First-principles data

Calculations on the aqueous-phase process H3PO4 + Si(OH)2(NHSiH3)(CH2SiH3) → SiH3(NH2) + Si(OH)2(CH2SiH3)(OP(O)(OH)2) (undissociated molecules at 1 mol/L in pure water, no explicit solvent) with PBE0-D3(BJ)/SMD//B3LYP-D4 (remark: checked against only a few measurements) yield a ΔrG(25 °C) of -34.9 kJ/mol.
Calculations on a recoiling C atom in SiC [P63mc] (4H polytype, on one of the polytype's inequivalent sites, bonded to 4 Si, 192-atom cell at 0 K, kicked about 3° off [11-20], 36° from pointing at a bonded neighbour, on a line that passes 0.2 Å from the C atom 3.1 Å ahead) with r²SCAN molecular dynamics (remark: not checked against measurements) yield a displacement threshold energy Ed for creating a stable defect of any kind of 19.7 eV and a threshold displacement energy for Frenkel pair formation (not necessarily involving the struck atom) of 19.7 eV.
With r²SCAN + T-matrix and Boltzmann transport, we obtain for Br on C's site in C [Fd-3m] (charge +1, no free-carrier scattering, 1e20 defects/cm³) (remark: this method missed its lab check on dopants that give free carriers) an average phonon-defect scattering rate at 4 THz due to the mass difference only of 2.0 ns⁻¹, an average phonon-defect scattering rate at 6 THz due to the mass difference only of 19 ns⁻¹, an average phonon-defect scattering rate at 8 THz due to the mass difference only of 220 ns⁻¹, an average phonon-defect scattering rate at 12 THz due to the mass difference only of 190 ns⁻¹, an average phonon-defect scattering rate at 16 THz due to the mass difference only of 71 ns⁻¹ and an average phonon-defect scattering rate at 24 THz due to the mass difference only of 75 ns⁻¹.
Calculations on an O atom (bonded to 1 In, 2 Ga and 1 Zn; 3.06 Å from the defect) at interstitial H (charge -1; as a hydroxyl; nearest metals Zn at 2.3 Å, Zn at 2.4 Å, Ga at 2.7 Å, Zn at 2.7 Å and Ga at 2.7 Å) in amorphous InGaZnO_x (In/Ga/Zn molar ratio 2/2/1) with LAK on r²SCAN geometries (remark: such values missed their lab check; a learned potential made the glass; the structure isn't a minimum in HSE06; metals trap two of the electrons, and in HSE06 such forms are almost never as stable as charge +1) yield a ¹⁷O C_Q of 2.64 MHz.
Calculations on the 4H polytype of SiC (P6₃mc) with phosphorus substituted for 2.08% of its carbon atoms (1.0×10²¹ dopants per cm³) (periodic array of neutral dopants, site beside 4 Si (hexagonal), at the undoped r2SCAN lattice, site symmetry 3m, no spin-orbit coupling) with DFT (r2SCAN) (remark: not checked against measurements; another form is close in energy, and other methods may prefer it) yield an εF − εc for the undoped host with a jellium background at matched electron concentration of 0.332 eV.
With hybrid DFT (HSE06), we obtain for a titanium substitutional on hafnium adjacent to an oxygen monovacancy in monoclinic hafnium oxide [P2_1/c] (charge -2, spin 1, on the O site with 4 Hf at a mean 2.20 Å, about C1 symmetry, nucleus: Hf with 6 O at 2.03 to 2.26 Å, 3.41 Å from the atom with the most spin) a Voronoi spin population of the atom of 0.018 electrons and a Nd↑ − Nd↓ in the atom's PAW sphere of 0.009 electrons.
Calculations on an N atom (in C8H24N4Ta; bonded to 2 C and Ta; N-C 1.45 to 1.46 Å, N-Ta 2.00 Å; one of 2 alike) of the adsorbed product of the step Ta(NMe2)5 → Ta(NMe2)4* + NMe2* on clean a-InGaZnO4 slab (coverage 0.86 per nm²) with PBEsol ΔSCF on r²SCAN+rVV10 geometries (remark: not checked against measurements; one small patch, and a learned potential made the glass; the product may have lower forms) yield a core-level N 1s binding-energy shift (relative to N bonded to 2 C and Ta in gaseous Ta(NMe2)5, the mean over its unlike such atoms) of 1.00 eV.
Calculations on Si0.5Ge0.5(100)-(2×1), with one H on each dimer atom, after adsorbing 1.6 HCl per nm² (1.23 nm² cell) with r²SCAN+rVV10 (remark: a rebuilt layer, which a real surface needn't reach; one random arrangement of the alloy) yield a mean net atomic charge (Bader) of added H with 1 Si neighbours of -0.67 e and an average H–Si distance for added H with 1 bonded Si neighbours of 1.493 Å.